Calculated properties

According to r²SCAN with spin-orbit coupling, by independent particles and with the shift to HSE06's gap, at long wavelengths, Li$_{6}$Zn$_{2}$In$_{4}$Ga$_{8}$Se$_{12}$S$_{5}$ (No. 156) (gap: HSE06, wavelength: 589, thickness: 500) has a long-wave refractive index by independent particles with spin-orbit coupling of 2.57 and a long-wave birefringence by independent particles with spin-orbit coupling of 0.017. At the r²SCAN with spin-orbit coupling, by independent particles and with the shift to HSE06's gap, at long wavelengths level, Sr2AuO3 (C2/m) (gap: HSE06, wavelength: 589, thickness: 500) shows a long-wave refractive index by independent particles with spin-orbit coupling of 2.39 and a long-wave birefringence by independent particles with spin-orbit coupling of 0.622. At the r²SCAN with spin-orbit coupling, by independent particles and with the shift to HSE06's gap, at long wavelengths level, epsilon-gallium selenide (gap: HSE06, wavelength: 589, thickness: 500) shows a long-wave refractive index by independent particles with spin-orbit coupling of 2.67 and a long-wave birefringence by independent particles with spin-orbit coupling of 0.058. At the r²SCAN with spin-orbit coupling, by independent particles and with the shift to HSE06's gap, at long wavelengths level, GaGeSe (No. 164) (gap: HSE06, wavelength: 589, thickness: 500) shows a long-wave refractive index by independent particles with spin-orbit coupling of 2.99 and a long-wave birefringence by independent particles with spin-orbit coupling of 0.031.